First-principles data

| formula | system | functional | remark | dopant E<sub>seg</sub> vs. mid-film position (favorable if negative) [eV per N] |
|---|---|---|---|---|
| isolated slab with 6 metal-atom layers built from bulk ferroelectric Pca21 HfO<sub>2</sub> in the (001) orientation | polar axis c, 1×2 cell, with 2 × (OH⁻ added on the positive face and H⁺ added on the negative face), doped with 1 N for O and 1 F for O per 52 Å² cell, dopants in the outermost cation layer at the polarization's positive face | one-shot HSE06 on r2SCAN+rVV10 orbitals and geometries | the same calculation in r2SCAN+rVV10 missed its lab check; includes a lasting rearrangement of the host | -1.535 |